compound	space group	system	theory	remark	result
CsRbLi4Cl6	C2/m	+1% equibiaxial strain in (001)	SevenNet-l3i5 (machine-learned potential)	-	average volume per atom 25.0 Å³ per atom
Cs2Cd2Br3Cl3	R-3m	-	PBE0@PBE	-	theoretical minimum vertical band gap 2.946 eV
Pd2Pt2SeSTe2	P3m1	-	DFT (PBEsol)	doubtful: it includes the strain energy of another functional's geometry	heat of formation -0.21 eV atom⁻¹
WMoN2	Pmm2	(010)-plane biaxial strain: +4.5%, cell clamped out of plane	DFT (PBE)	-	nearest-neighbor distance averaged over all atoms 2.224 Å; smallest first-neighbour distance of nitrogen 2.197 Å; largest N–ligand distance in the first coordination shell 2.328 Å
ZrGeSi2O8	P3m1	-	DFT (PBEsol)	-	average volume per atom 20.7 Å³ per atom
SrAl2HfO6	I-42m	-	DFT (PBEsol)	-	hole effective mass (harmonic mean over directions) 0.972 mₑ
AuAg9In2	Cmmm	+1.12% shear strain between [001] and [010]	DFT (PBE)	-	density of electronic states g(E) within roughly 0.4 eV on either side of the Fermi level 0.297 states/eV per atom; elastic strain energy 0.248 meV atom⁻¹; τ 0.367 GPa
L12 AgAu3	-	-	WC	-	softest optical mode frequency at q = 0 (negative if unstable) 108.8 cm-1
TiAl3N4	P-43m	external pressure of 4 GPa	PET-MAD-S 1.6 (machine-learned potential)	-	average volume per atom 10.7 Å³ per atom
orthorhombic PdGe	-	-	DFT (PBEsol)	-	density of electronic states g(E) within roughly 0.4 eV on either side of the Fermi level 0.278 states/eV per atom
CoGe2	Cmce	-	DFT (PBEsol)	-	heat of formation -0.22 eV atom⁻¹
Au2PbS3	Cc	+1% axial strain along [010] at fixed cross-section	optB86b-vdW	-	electron band mass 0.34 mₑ
BAlAsBi	P3m1	at the lattice parameters of BAlAsSb	DFT (PBEsol)	-	density of electronic states g(E) within roughly 0.2 eV on either side of the Fermi level 0.371 states/eV per atom; mean magnitude of the group velocity on the Fermi surface 5.504 10⁵ m/s
TiP-type ZrAs	P63/mmc	-	DFT (PBEsol)	-	density of electronic states g(E) within roughly 0.2 eV on either side of the Fermi level 0.307 states/eV per atom
Ga2PAs	P3m1	-	PBEsol+D3	-	average volume per atom 21.4 Å³ per atom
MgSnO2	P-6m2	at the lattice parameters of MgZnO2	MACE-MPA-0 (machine-learned potential)	-	single-crystal elastic constant C11 335.0 GPa; single-crystal elastic constant C12 468.9 GPa; single-crystal elastic constant C13 188.7 GPa; single-crystal elastic constant C33 451.4 GPa; single-crystal elastic constant C44 13.59 GPa